Formula & Space group & System & Method & Remark & Defect formation enthalpy ΔH_f [eV] \\
\hline
In1 Ti3 & Pm-3m & neutral V_{Ti}, supercell size: 32 atoms, chemical potential limit: In-rich & r2SCAN meta-GGA & - & 1.7 \\
RuPt4Cu2Al & P4/mmm & neutral Cu vacancy (next to 8 Pt and 4 Ru), 32-atom cell, from the pure elements & optB88-vdW & doubtful: it includes the strain energy of another functional's geometry & 1.2 \\
Ag1 Au1 K4 P2 & C2/m & neutral V_{K}, 32-atom cell, μ_i = μ_i(pure element) & SevenNet-0 (machine-learned potential) & - & 0.6 \\
Hf3 N6 Ti2 Zr1 & P4/mmm & neutral V_{N} (next to 2 Hf and 4 Ti), 48-atom cell, μ_i = μ_i(pure element) & rMS-RPBEl & doubtful: it includes the strain energy of another functional's geometry & 2.5 \\
Al2 Nb1 V1 & P4/mmm & neutral Vac_{Al}, 32-atom cell, μ_i = μ_i(pure element) & SevenNet-0 (machine-learned potential) & - & 2.6 \\
YNi2Al2 & I4/mmm & neutral Al-on-Ni antisite (4-fold site), 30-atom cell, from the pure elements & PET-OMat-S (machine-learned potential) & - & 0.4 \\
Ca2 Ga1 Mg3 & R-3m & neutral V_{Mg}, 24-atom cell, μ_i = μ_i(pure element) & HSE06 hybrid DFT & doubtful: it includes the strain energy of another functional's geometry & 0.9 \\
Ca5Se4Te & I4/m & neutral Ca vacancy (next to 4 Se and 2 Te), 30-atom cell, from the pure elements & DFT (PBEsol) & - & 6.0 \\